| formula | space group | system | method | remark | result |
|---|---|---|---|---|---|
| TaRuN2 | P321, No. 150 | - | HSEsol+SOC | - | DOS within ~0.4 eV of E_F 0.299 states/eV per atom |
| HfZrPt4Ni2 | I4/mmm, No. 139 | - | DFT (LDA) | - | DOS within ~0.4 eV of E_F 0.326 states/eV per atom; maximum zone-centre phonon frequency ω_max of the modelled cell 238.9 1/cm; E_mix (ref. HfPt2Ni and ZrPt2Ni, both P4/mmm) 0.566 meV atom⁻¹ |
| V6Mo3Al2Zn | Immm | - | DFT-HSE06 | - | DOS within ~0.4 eV of E_F 0.681 states/eV per atom; arithmetic mean of the Voigt and Reuss shear moduli 60.24 GPa; Young's modulus E in the Hill approximation 164.4 GPa; maximum zone-centre phonon frequency ω_max of the modelled cell 377.1 1/cm; E_mix (ref. V2MoAl and V2MoZn, both Fm-3m) -1.444 meV atom⁻¹; ν (Hill average) 0.365 |
| Sc2Ni8AlIn | Immm, No. 71 | - | DFT-PBEsol | - | DOS within ~0.4 eV of E_F 0.753 states/eV per atom; arithmetic mean of the Voigt and Reuss shear moduli 70.45 GPa; Young's modulus E in the Hill approximation 183.6 GPa; maximum zone-centre phonon frequency ω_max of the modelled cell 460.4 1/cm; E_mix (ref. ScNi4Al and ScNi4In, both Cmmm) 0.917 meV atom⁻¹; ν (Hill average) 0.303 |
| Ga2InNSb2 | Cm, No. 8 | - | vdW-DF3-opt2 | - | DOS within ~0.4 eV of E_F 0.100 states/eV per atom |
| La2Pt2Mg | C2/m, No. 12 | - | DFT-PBEsol | - | DOS within ~0.4 eV of E_F 0.712 states/eV per atom |
| Al2PN | P4/mmm, No. 123 | - | r2SCAN+rVV10 | - | DOS within ~0.4 eV of E_F 0.138 states/eV per atom |
| SrCaPtAg | C2, No. 5 | - | DFT (LDA) | - | DOS within ~0.4 eV of E_F 0.428 states/eV per atom |
| Nb10GaGe | C2/m, No. 12 | - | vdW-DF2 | - | DOS within ~0.4 eV of E_F 0.964 states/eV per atom |
| BaYAg2 | P4/mmm | - | DFT-PBEsol | - | DOS within ~0.4 eV of E_F 0.795 states/eV per atom |
| VTaGe4 | P-1, No. 2 | - | optB88-vdW | - | DOS within ~0.4 eV of E_F 0.444 states/eV per atom |
| Co2PdPt | P4/mmm | - | DFT-PBEsol | - | DOS within ~0.4 eV of E_F 1.183 states/eV per atom; spin polarization near the Fermi level -63.29 %; maximum zone-centre phonon frequency ω_max of the modelled cell 263.9 1/cm; maximum spin magnetic moment on a single atom 1.885 μB |
| InGaB2As3Sb | Cm | - | DFT (LDA) | - | DOS within ~0.4 eV of E_F 0.092 states/eV per atom |
| WTe3Se8 | R-3m, No. 166 | at 1 GPa | DFT-HSE06 | doubtful | DOS within ~0.4 eV of E_F 0.298 states/eV per atom |
| Sn2TiSe6 | C2/m, No. 12 | - | rVV10 | - | DOS within ~0.4 eV of E_F 0.421 states/eV per atom; arithmetic mean of the Voigt and Reuss shear moduli 12.54 GPa; Young's modulus E in the Hill approximation 33.52 GPa; maximum zone-centre phonon frequency ω_max of the modelled cell 239.8 1/cm; ν (Hill average) 0.336 |
| Ti6Nb2VZn3 | Cmmm | -2.4% biaxial strain in the (001) plane | DFT-HSE06 | - | DOS within ~0.4 eV of E_F 0.907 states/eV per atom; strain energy per atom 8.407 meV atom⁻¹; mean biaxial stress (tension positive) -3.415 GPa |